r2SCAN+rVV10 gives intermetallic Ba2CdBi2 (Ibam) an avg. Bader vol. (Ba) of 31.8 Å3, an avg. Bader vol. (Cd) of 23.4 Å3 and an avg. Bader vol. (Bi) of 54.8 Å3.

r2SCAN+U+rVV10 predicts that the potassium cadmium cobalt chloride KCdCo2Cl8 (P-1) has an avg. Bader vol. (K) of 23.2 Å3, an avg. Bader vol. (Cd) of 15.7 Å3, an avg. Bader vol. (Co) of 12.1 Å3 and an avg. Bader vol. (Cl) of 29.5 Å3.

DFT-r2SCAN predicts that ZrAg2Zn (P4mm) has an avg. Bader vol. (Zr) of 16.6 Å3, an avg. Bader vol. (Ag) of 19.2 Å3 and an avg. Bader vol. (Zn) of 16.1 Å3.

DFT-r2SCAN predicts that Na2La2Ti3O10 (I4/mmm) has an avg. Bader vol. (Na) of 9.2 Å3, an avg. Bader vol. (La) of 17.3 Å3, an avg. Bader vol. (Ti) of 6.8 Å3 and an avg. Bader vol. (O) of 13.8 Å3.

DFT-r2SCAN gives the hafnium platinum phosphide Hf2PtP2 (P63/mmc) an avg. Bader vol. (Hf) of 13.7 Å3, an avg. Bader vol. (Pt) of 19.6 Å3 and an avg. Bader vol. (P) of 19.6 Å3.

r2SCAN+rVV10 predicts that C16H24CaN6O10S4 (P-1) has an avg. Bader vol. (Ca) of 12.0 Å3, an avg. Bader vol. (C) of 9.6 Å3, an avg. Bader vol. (O) of 18.8 Å3, an avg. Bader vol. (N) of 13.8 Å3, an avg. Bader vol. (H) of 4.1 Å3 and an avg. Bader vol. (S) of 19.1 Å3.

DFT-r2SCAN predicts that intermetallic MgZrAu (P-62m) has an avg. Bader vol. (Mg) of 6.0 Å3, an avg. Bader vol. (Zr) of 16.8 Å3 and an avg. Bader vol. (Au) of 36.7 Å3.

DFT-r2SCAN gives La2Pd7In12 (P-6) an avg. Bader vol. (La) of 24.4 Å3, an avg. Bader vol. (Pd) of 22.1 Å3 and an avg. Bader vol. (In) of 20.4 Å3.